Computed values

| Formula | Case | Method | Remark | Initial-state Zn 1s binding energy relative to the average for zinc in the defect-free film [eV] | Initial-state Zn 1s core-level binding energy shift relative to the same atom in the defect-free structure [eV] |
|---|---|---|---|---|---|
| reduced-density amorphous InGaZnO$_{4}$ (ρ = 5.53 g cm⁻³) | Zn atom (with a share of the trapped electrons; neighbours O at 1.90 and 1.94 Å; nearest metal Ga at 2.57 Å; 1.44 Å from the defect) at an O vacancy (charge 0; the missing O was bonded to 1 In, 1 Ga and 1 Zn; nearest metals Zn at 1.4 Å, Ga at 1.7 Å, In at 1.9 Å, Zn at 2.8 Å and Zn at 3.4 Å) | r2SCAN | not checked against measurements; a learned potential made the glass; with the core hole its sign may differ | 1.22 | 1.27 |